DFT results

| Crystal | System | Method | Remark | Isotropic hyperfine parameter a for ¹¹B [MHz] | A_dip(¹¹B) (A∥ = A_iso + 2A_dip) [MHz] |
|---|---|---|---|---|---|
| c-boron nitride | carbon-magnesium pair (C_B–Mg_B), charge -1, spin 1/2, about C1 symmetry, nucleus: B with 4 N at 1.54 to 1.57 Å, 2.31 Å from the atom with the most spin | r2SCAN on HSE06 geometries | this charge is never the stable one; in a test radical the isotropic part was over 25% off the all-electron value | 16.0 | 1.28 |